DFT results

* Cd3Be2Se2Te3 (space group R3m): PBEsol effective mass of electrons 0.11 mₑ
* KLiCdSe2 (space group P3m1): r2SCAN effective mass of electrons 0.19 mₑ
* Cd2Zn3S4Se (space group R3m): AK13 effective mass of electrons 0.27 mₑ
* Rb3SO4F (space group P-43m): PBEsol effective mass of electrons 0.49 mₑ
* AlB3SbAs3 (space group Pm): SCAN (remark: doubtful) effective mass of electrons 0.29 mₑ
* Fr2NaTlF6 (space group Fm-3m): PBEsol effective mass of electrons 0.60 mₑ
* Sr2SiGeN4 (space group I-4): AM05 effective mass of electrons 0.32 mₑ
* ZnHfN2 (space group R-3m): TASK effective mass of electrons 0.55 mₑ
* ScInN2 (space group Pmmn): r2SCAN (remark: doubtful) effective mass of electrons 0.75 mₑ
* Al3BP2As2 (space group Pmm2): MGGAC effective mass of electrons 0.38 mₑ
* B5N4Sb (space group I-4): r2SCAN effective mass of electrons 0.36 mₑ
* LiYS2 (space group P-3m1): r2SCAN effective mass of electrons 0.61 mₑ
* Ga2AlB2P5 (space group R3m): HSE06 effective mass of electrons 0.36 mₑ
* CsNa2SbS4 (space group I-42m): r2SCAN effective mass of electrons 1.02 mₑ
* MgHgSi2P4 (space group I-4): PBEsol effective mass of electrons 0.27 mₑ
* ZnTa2O6 (space group Imm2): PBEsol (remark: doubtful) effective mass of electrons 0.79 mₑ
* RbKO (space group F-43m): r2SCAN effective mass of electrons 0.39 mₑ
* Ca2BrF3 (space group Pn-3m): r2SCAN+D3(BJ)-ATM effective mass of electrons 0.55 mₑ
* KNa3Cu2As2 (space group Pm): PBEsol effective mass of electrons 0.23 mₑ
* K5RbAu4BrCl (space group Imm2): r2SCAN+D4 effective mass of electrons 0.34 mₑ
* NaKTa2S4 (space group P-3m1): PBEsol effective mass of electrons 0.63 mₑ
* CsRbHfCl4Br2 (space group I-4m2): r2SCAN+rVV10 (remark: doubtful) effective mass of electrons 1.48 mₑ
* Lu5YO9 (space group P31m): PBEsol effective mass of electrons 0.41 mₑ
* Pb3In2O5Se (space group P4/mmm): mTASK effective mass of electrons 0.23 mₑ